Computed values

Al3PdSc3Si2 (P-62m)
functional: rSCAN
remark: doubtful: it includes the strain energy of another functional's geometry
enthalpy of formation: -0.86 eV/atom

Pd4TaW (P4/mmm)
functional: DFT (LDA)
remark: doubtful: it includes the strain energy of another functional's geometry
enthalpy of formation: -0.23 eV/atom

ZrHfGe2Sb2 (Imma)
functional: PET-OMAD-S (machine-learned potential)
enthalpy of formation: -0.63 eV/atom

InAu2Ba (R-3m)
functional: PET-OMat-S (machine-learned potential)
enthalpy of formation: -0.58 eV/atom